DFT results

crystal & system & theory & remark & result \\
\hline
a-In–Ga–Zn–O with cation ratio In:Ga:Zn = 5:1:3 & O atom (bonded to 1 In, 1 Ga and 1 Zn; to 2 In, 1 Ga and 1 Zn without the defect; 2.83 Å from the defect) at interstitial H (charge -1; as a hydroxyl; nearest metals Zn at 2.3 Å, In at 2.6 Å, Ga at 2.8 Å, In at 2.9 Å and Zn at 3.0 Å) & r2SCAN meta-GGA & not checked against measurements; a learned potential made the glass; it may ionize in a larger cell; metals trap two of the electrons, and in HSE06 such forms are almost never as stable as charge +1; without the cell's charged background, about 0.2 eV higher per unit of positive charge; with the core hole its sign may differ & initial-state O 1s core-level binding energy shift relative to the O average in the defect-free film -0.46 eV; initial-state ΔBE(O 1s) vs. the same atom without the defect -0.74 eV \\
amorphous Ga-Zn oxide (Ga:Zn = 1:2) & O atom (bonded to 2 Ga and 2 Zn; 3.34 Å from the defect) at an O vacancy holding two H (charge 0; as two H on metals; the missing O was bonded to 4 Zn; nearest metals Zn at 1.6 Å, Zn at 1.8 Å, Zn at 2.3 Å, Zn at 2.6 Å and Zn at 3.4 Å) & r2SCAN meta-GGA & not checked against measurements; a learned potential made the glass; with the core hole its sign may differ & initial-state O 1s core-level binding energy shift relative to the O average in the defect-free film 0.22 eV; initial-state ΔBE(O 1s) vs. the same atom without the defect 0.02 eV \\
amorphous ternary oxide containing gallium and zinc in a mole ratio of 1 to 1 & O atom (bonded to 3 Ga; 2.97 Å from the defect) at an O vacancy holding one H (charge +1; as H on metal; the missing O was bonded to 1 Ga and 2 Zn; nearest metals Zn at 1.6 Å, Zn at 1.9 Å, Ga at 2.8 Å, Ga at 3.2 Å and Ga at 3.4 Å) & r2SCAN meta-GGA & not checked against measurements; a learned potential made the glass; includes a lasting rearrangement of the glass; without the cell's charged background, about 0.2 eV higher per unit of positive charge; with the core hole its sign may differ & initial-state O 1s core-level binding energy shift relative to the O average in the defect-free film 0.76 eV; initial-state ΔBE(O 1s) vs. the same atom without the defect -0.03 eV \\
amorphous In-Ga oxide (In:Ga = 2:1) & O atom (bonded to 2 In and 1 Ga; 2.73 Å from the defect) at an O vacancy with one H 4.4 Å away (charge +1; as H on metal; the missing O was bonded to 1 In and 2 Ga; the metals nearest to the vacant site are Ga at 2.1 Å, Ga at 2.5 Å, In at 2.7 Å, In at 3.1 Å and Ga at 3.2 Å) & r2SCAN meta-GGA & not checked against measurements; a learned potential made the glass; without the cell's charged background, about 0.2 eV higher per unit of positive charge; with the core hole its sign may differ & initial-state O 1s core-level binding energy shift relative to the O average in the defect-free film 0.03 eV; initial-state ΔBE(O 1s) vs. the same atom without the defect 0.11 eV \\
a-In–Ga–Zn–O with cation ratio In:Ga:Zn = 4:1:1 & O atom (bonded to 2 In and 1 Zn; 3.60 Å from the defect) at an O vacancy (charge 0; the missing O was bonded to 4 In; nearest metals In at 2.0 Å, In at 2.1 Å, In at 2.5 Å, In at 2.7 Å and Ga at 3.4 Å) & r2SCAN meta-GGA & not checked against measurements; a learned potential made the glass; with the core hole its sign may differ & initial-state O 1s core-level binding energy shift relative to the O average in the defect-free film -0.21 eV; initial-state ΔBE(O 1s) vs. the same atom without the defect 0.08 eV \\
amorphous phase of InGaZnO$_4$ (3 K/ps quench) & O atom (bonded to 2 Ga and 1 Zn; 3.37 Å from the defect) at interstitial H (charge -1; as a hydroxyl; nearest metals Ga at 2.3 Å, Zn at 2.4 Å, Zn at 2.5 Å, Zn at 2.6 Å and In at 2.6 Å) & r2SCAN meta-GGA & not checked against measurements; a learned potential made the glass; it may ionize in a larger cell; metals trap two of the electrons, and in HSE06 such forms are almost never as stable as charge +1; without the cell's charged background, about 0.2 eV higher per unit of positive charge; with the core hole its sign may differ & initial-state O 1s core-level binding energy shift relative to the O average in the defect-free film 0.28 eV; initial-state ΔBE(O 1s) vs. the same atom without the defect 0.18 eV \\
amorphous ternary oxide containing indium and zinc in a mole ratio of 2 to 1 & O atom (neighbours Zn at 2.04 Å (which has 4 O), In at 2.17 Å (5 O), In at 2.18 Å (5 O), In at 2.50 Å (5 O); 2.21 Å from the defect) at an O vacancy (charge +2; the missing O was bonded to 3 In and 1 Zn; nearest metals Zn at 2.1 Å, In at 2.4 Å, In at 2.5 Å, In at 3.0 Å and Zn at 3.7 Å) & r2SCAN meta-GGA & not checked against measurements; a learned potential made the glass; includes a lasting rearrangement of the glass; without the cell's charged background, about 0.2 eV higher per unit of positive charge; with the core hole its sign may differ & initial-state O 1s core-level binding energy shift relative to the O average in the defect-free film 0.41 eV; initial-state ΔBE(O 1s) vs. the same atom without the defect 0.55 eV \\
amorphous ternary oxide containing indium and gallium in a mole ratio of 1 to 1 & O atom (bonded to 1 In and 2 Ga; 3.20 Å from the defect) at an O vacancy (charge +2; the missing O was bonded to 2 In and 1 Ga; nearest metals In at 2.3 Å, In at 2.4 Å, Ga at 3.3 Å, In at 3.4 Å and In at 3.6 Å) & r2SCAN meta-GGA & not checked against measurements; a learned potential made the glass; without the cell's charged background, about 0.2 eV higher per unit of positive charge; with the core hole its sign may differ & initial-state O 1s core-level binding energy shift relative to the O average in the defect-free film 0.23 eV; initial-state ΔBE(O 1s) vs. the same atom without the defect -0.20 eV \\
amorphous ternary oxide containing indium and zinc in a mole ratio of 1 to 3 & O atom (bonded to 1 In and 3 Zn; 3.14 Å from the defect) at an O vacancy holding one H (charge -1; as H on metal; the missing O was bonded to 1 In and 3 Zn; nearest metals In at 1.7 Å, Zn at 1.9 Å, Zn at 2.0 Å, Zn at 2.2 Å and Zn at 3.1 Å) & r2SCAN meta-GGA & not checked against measurements; a learned potential made the glass; it may ionize in a larger cell; metals trap two of the electrons, and in HSE06 such forms are almost never as stable as charge +1; without the cell's charged background, about 0.2 eV higher per unit of positive charge; with the core hole its sign may differ & initial-state O 1s core-level binding energy shift relative to the O average in the defect-free film -0.04 eV; initial-state ΔBE(O 1s) vs. the same atom without the defect -0.01 eV \\
amorphous In-Ga-Zn oxide (In:Ga:Zn = 1:3:6) & O atom (bonded to 1 In, 1 Ga and 1 Zn; 3.11 Å from the defect) at an O vacancy with one H 2.4 Å away (charge -1; as H on metal; the missing O was bonded to 2 In, 1 Ga and 1 Zn; the metals nearest to the vacant site are In at 1.7 Å, Ga at 1.9 Å, Zn at 2.3 Å, In at 2.6 Å and Zn at 3.4 Å) & r2SCAN meta-GGA & not checked against measurements; a learned potential made the glass; it may ionize in a larger cell; metals trap two of the electrons, and in HSE06 such forms are almost never as stable as charge +1; without the cell's charged background, about 0.2 eV higher per unit of positive charge; with the core hole its sign may differ & initial-state O 1s core-level binding energy shift relative to the O average in the defect-free film -0.73 eV; initial-state ΔBE(O 1s) vs. the same atom without the defect -0.04 eV \\
amorphous In-Ga-Zn oxide (In:Ga:Zn = 2:3:1) & O atom (bonded to 2 In and 1 Ga; 2.72 Å from the defect) at an O vacancy (charge 0; the missing O was bonded to 2 In, 1 Ga and 1 Zn; nearest metals Zn at 1.4 Å, In at 1.8 Å, In at 2.3 Å, Ga at 2.7 Å and Ga at 3.8 Å) & r2SCAN meta-GGA & not checked against measurements; a learned potential made the glass; with the core hole its sign may differ & initial-state O 1s core-level binding energy shift relative to the O average in the defect-free film -0.24 eV; initial-state ΔBE(O 1s) vs. the same atom without the defect 0.19 eV \\
a-In–Ga–Zn–O with cation ratio In:Ga:Zn = 1:1:2 & O atom (neighbours Ga at 1.85 Å (which has 4 O), Zn at 1.90 Å (4 O), Ga at 1.93 Å (3 O); 3.07 Å from the defect) at an O vacancy (charge 0; the missing O was bonded to 1 Ga and 2 Zn; nearest metals Zn at 1.6 Å, Ga at 1.6 Å, Zn at 2.1 Å, Zn at 3.3 Å and Ga at 3.3 Å) & r2SCAN meta-GGA & not checked against measurements; a learned potential made the glass; includes a lasting rearrangement of the glass; with the core hole its sign may differ & initial-state O 1s core-level binding energy shift relative to the O average in the defect-free film -0.06 eV; initial-state ΔBE(O 1s) vs. the same atom without the defect -0.25 eV \\
a-In–Ga–Zn–O with cation ratio In:Ga:Zn = 2:1:1 & O atom (bonded to 2 In and 2 Ga; 3.24 Å from the defect) at an O vacancy holding one H (charge -1; as H on metal; the missing O was bonded to 1 In, 2 Ga and 1 Zn; nearest metals Ga at 1.6 Å, Ga at 1.6 Å, Zn at 2.1 Å, In at 2.1 Å and In at 3.7 Å) & r2SCAN meta-GGA & not checked against measurements; a learned potential made the glass; it may ionize in a larger cell; metals trap two of the electrons, and in HSE06 such forms are almost never as stable as charge +1; without the cell's charged background, about 0.2 eV higher per unit of positive charge; with the core hole its sign may differ & initial-state O 1s core-level binding energy shift relative to the O average in the defect-free film 0.26 eV; initial-state ΔBE(O 1s) vs. the same atom without the defect -0.16 eV \\
a-In–Ga–Zn–O with cation ratio In:Ga:Zn = 2:1:2 & O atom (bonded to 1 In, 1 Ga and 2 Zn; 2.52 Å from the defect) at interstitial H (charge -1; as H on metal; nearest metals Ga at 1.6 Å, Ga at 1.9 Å, Zn at 3.1 Å, In at 3.1 Å and Ga at 3.4 Å) & r2SCAN meta-GGA & not checked against measurements; a learned potential made the glass; usually not the lowest form at this charge; includes a lasting rearrangement of the glass; without the cell's charged background, about 0.2 eV higher per unit of positive charge; with the core hole its sign may differ & initial-state O 1s core-level binding energy shift relative to the O average in the defect-free film 0.30 eV; initial-state ΔBE(O 1s) vs. the same atom without the defect 0.09 eV \\
amorphous ternary oxide containing indium and zinc in a mole ratio of 1 to 2 & O atom (neighbours Zn at 2.05 Å (which has 4 O), Zn at 2.07 Å (4 O), Zn at 2.07 Å (5 O), In at 2.16 Å (5 O)), sample 6, generated by quenching, no defect introduced & r2SCAN meta-GGA & not checked against measurements; a learned potential made the glass & initial-state O 1s core-level binding energy shift relative to the O average in the defect-free film -0.19 eV \\
amorphous ternary oxide containing indium and gallium in a mole ratio of 1 to 5 & O atom (bonded to 2 Ga; 2.83 Å from the defect) at an O vacancy holding one H (charge -1; as H on metal; the missing O was bonded to 1 In and 2 Ga; nearest metals Ga at 1.8 Å, In at 2.1 Å, Ga at 2.1 Å, Ga at 3.4 Å and Ga at 3.6 Å) & r2SCAN meta-GGA & not checked against measurements; a learned potential made the glass; metals trap two of the electrons, and in HSE06 such forms are almost never as stable as charge +1; without the cell's charged background, about 0.2 eV higher per unit of positive charge; with the core hole its sign may differ & initial-state O 1s core-level binding energy shift relative to the O average in the defect-free film -1.31 eV; initial-state ΔBE(O 1s) vs. the same atom without the defect -0.01 eV \\